DFT results

adsorbed Au atom on suspended monolayer WSe₂ (2H phase) under 2% biaxial compression
functional: HSE06
remark: such sites, shapes and spins missed their lab check
z(Au) − z(outer atomic plane), charge state q = 0: 2.38 Å
Bader charge on Au (q = 0): -0.11 e
μ_spin, net, at charge -1: 0.0 μB
distance from Au to the nearest Se atom, charge state q = -1: 2.98 Å
z(Au) − z(outer atomic plane), charge state q = -1: 2.36 Å
Bader charge on Au (q = -1): -0.45 e